Simulation summary

- reaction SiH(OSiH3)2-SiH3 + OH⁻ (Si-Si cleavage, aqueous, Si native oxide cluster model), 3 further explicit waters, etchant at 1 mol/L, associative path: r2SCAN-D4/SMD//B3LYP-D4 (remark: this method missed its lab check; the change with temperature is unreliable; rough, as its top isn't a saddle) common logarithm of the transition-state theory (TST) rate per bond per second in 1 molar etchant at 80 °C 5.4
- the reaction CCN* → C2* + N* on Ni-terminated δ-Ni2Si(100) (axes b < a < c): rev-vdW-DF2 (remark: this method missed its lab check) activation energy (Ea) relative to the adsorbed reactant state 1.76 eV
- Mo(110) surface with a 1/2 ML (2×1) oxygen overlayer in threefold sites, surface Mo atom (bonded to 2 O and 10 Mo, and to O of the adsorbate; 1.1 Å below the adsorbate-free surface's top heavy atom) beside intact adsorbed iPrOH, coverage 0.89 per nm²: r2SCAN+rVV10 distance from Mo to its nearest bonded O neighbour 2.04 Å, max. Mo-O bond distance 2.09 Å, shortest Mo-Mo bond distance 2.59 Å, longest Mo-Mo bond distance 3.17 Å, bond length between surface Mo and adsorbate O 2.42 Å
- monoclinic ZrO2(001) on amorphous SiO2, model's 5 O atoms bonded to one Si and one Zr in the amorphous SiO2 in a stack: PBEsol on HSE06 geometries (remark: atoms' shifts narrowly missed their lab check; one small model of the interface; includes this model's interface dipole) mean initial-state O 1s binding-energy shift (relative to the mean line inside the monoclinic ZrO2) -0.68 eV, lowest initial-state O 1s binding-energy shift (relative to the mean line inside the monoclinic ZrO2) -0.89 eV, highest initial-state O 1s binding-energy shift (relative to the mean line inside the monoclinic ZrO2) -0.52 eV